ZnTe doped to 10^17.9 cm⁻³ with phosphorus and grown at 1000 °C with the anion chemical potential a fraction 0.1 of the way from the anion-poor to the anion-rich limit
functional: VASP (PBEsol)
remark: in holes, at the solubility limit
log₁₀ of the upper limit on doping in cm⁻³: 20.41

SnS grown in a hydrogen ambient (10^−2 bar, 300 °C, anion share 1) with Li at a doping level of 10^18.5 cm⁻³ and given a post-growth anneal at 250 °C
functional: our DFT code (r2SCAN)
remark: hydrogen from H2 or its compound with the anion, whichever gives it the lower chemical potential; in holes, at the solubility limit
log₁₀ of the upper limit on doping in cm⁻³: 20.17

GaAs doped to 10^20.35 cm⁻³ with beryllium and grown at 600 °C with the anion chemical potential a fraction 0.5 of the way from the anion-poor to the anion-rich limit
functional: VASP (PBEsol with hybrid band edges)
remark: in holes, at the solubility limit
log₁₀ of the upper limit on doping in cm⁻³: 19.54

900 °C-grown Ge with 10^20.5/cm³ Ga doping
functional: HSE (25% exact exchange in Si, 33% in Ge) defect energies with mass action
remark: in holes, at the solubility limit
log₁₀ of the upper limit on doping in cm⁻³: 20.72

4H-SiC grown at T = 1800 °C with anion share 1 and doped with B to 10^18.05 cm^-3
functional: our DFT code (r2SCAN)
remark: in holes, at the solubility limit
log₁₀ of the upper limit on doping in cm⁻³: 18.54

1100 °C-grown Si with 10^19/cm³ Ga doping
functional: our DFT code (r2SCAN)
remark: in holes, at the solubility limit
log₁₀ of the upper limit on doping in cm⁻³: 20.39

900 °C-grown Si with 10^18/cm³ In doping
functional: our DFT code (r2SCAN)
remark: in holes, at the solubility limit
log₁₀ of the upper limit on doping in cm⁻³: 17.09

GaSe, doped with 10^17.5 cm⁻³ Be, grown at 900 °C with anion share 0
functional: our DFT code (r2SCAN)
remark: in holes, at the solubility limit
log₁₀ of the upper limit on doping in cm⁻³: 17.18